DFT results

TaFePd6 intermetallic (space group P4/mmm, No. 123) by r²SCAN => average volume per atom 14.8 Å^3/atom
Fe3GaSn2 intermetallic (space group P6/mmm, No. 191) by r²SCAN => mass density 7.66 g/cm^3, decomposition energy (negative if stable) 86 meV per atom, cohesion energy 3.89 eV atom⁻¹, DOS at E_F 0.31 per eV per atom
Ruddlesden–Popper Sr3Sn2O7 (space group Cmc2_1, No. 36) by AMSET without the carriers' screening of phonons (r2SCAN's bands fitted to HSE06's, with spin-orbit coupling) => POP share of the total hole scattering rate at 900 K (pure crystal) 98 %, best-to-worst-axis S²σ ratio at 900 K from AMSET, at the hole concentration that maximises the best-axis S²σ 2.5, (S²σ)_max for hole doping along the highest-PF axis (AMSET, T = 900 K) 1.2 μW/(cm K²), hole conductivity σ_p from AMSET (10¹⁹ holes/cm³, 900 K) 0.00 S/cm, hole mobility at p = 10¹⁹ cm⁻³ and 900 K (AMSET) 0.0 cm2/V·s
magnesium zinc telluride (Mg2ZnTe3) (space group Cc, No. 9) by HSE06 => theoretical smallest direct gap 2.87 eV, theoretical SOC-corrected band gap 2.58 eV